PET-OMat-S (machine-learned potential) gives the (11-20) surface of hcp Pt [P63/mmc] (9.7 Å film) a γ_surf of 1.64 J/m^2. Experimentally, Pt (phase not stated) has a mean surface energy of 2.28 J/m² (at melting point).

DFT-PBEsol gives SnS₂ (001) [Fd3̄m] (thickness t = 5.2 Å) a γ_surf of 0.38 J/m^2.

PBE+D3 predicts that Lu₂O₃ (0001) [P3̄m1] (thickness t = 5.6 Å) (remark: doubtful: it includes the strain energy of another functional's geometry) has a γ_surf of 0.88 J/m^2.

DFT-PBEsol gives Hf₂MnCo (110) [P4/mmm] (thickness t = 4.4 Å) (remark: doubtful) a γ_surf of 2.27 J/m^2.

PET-MAD-S 1.6 (machine-learned potential) gives the (11-20) surface of Cd3HgSeTe3 [R3m] (6.8 Å film) a γ_surf of 0.29 J/m^2.

DFT-PBEsol predicts that ScAuGe (112̄0) [P6₃mc] (thickness t = 4.3 Å) (remark: doubtful: the cells may differ in a second way, such as a distortion that only some of them made, so their differences needn't come from the stated change) has a γ_surf of 1.39 J/m^2.

DFT-PBEsol predicts that the (10-10) surface of Sc2In [P63/mmc] (4.3 Å film) has a γ_surf of 1.45 J/m^2.

DFT-PBE gives Mo₄Ag (010) [Fmmm] (thickness t = 6.6 Å) a γ_surf of 2.21 J/m^2.

DFT (LDA) gives WC-type NbN (112̄0) [P6̄m2] (thickness t = 4.4 Å) (remark: doubtful: it includes the strain energy of another functional's geometry) a γ_surf of 3.37 J/m^2.

DFT-PBE gives the (101) surface of TaP4 [P4/mmm] (8.1 Å film) (remark: doubtful: it includes the strain energy of another functional's geometry) a γ_surf of 0.79 J/m^2.

EAM (force field) gives FeCoNi (112̄0) [P3m1] (thickness t = 8.0 Å) a γ_surf of 1.74 J/m^2.

spline MEAM (force field) predicts that the (001) surface of Mo [Im-3m] (7.9 Å film) has a γ_surf of 2.89 J/m^2. As measured, Mo (bcc, Im-3m) has a mean surface energy of 2.2 J/m².